| crystal | system | method | remark | result |
|---|---|---|---|---|
| TaN(100) (cubic, clean, distorted) | surface Ta atom (bonded to 5 N, and to N of the adsorbate; 0.6 Å below the adsorbate-free surface's top heavy atom) beside intact adsorbed NMe3, adsorbed at an areal density of 0.65/nm² | r2SCAN+rVV10 | the thin slab distorts; the surface is metastable, as it has a lower form | shortest Ta–N bond 2.18 Å; max. Ta-N bond distance 2.35 Å; tantalum–nitrogen bond distance to the adsorbate 2.43 Å |
| bare, unpassivated (110) NiAl | Ta atom (in a molecule with no bond to the surface; bonded to 5 N) of intact adsorbed Ta(NMe2)5, adsorbed at an areal density of 1.08/nm² | r2SCAN+rVV10 | - | shortest Ta–N bond 1.97 Å; max. Ta-N bond distance 2.05 Å; height h above the top non-H atom of the adsorbate-free slab 4.9 Å |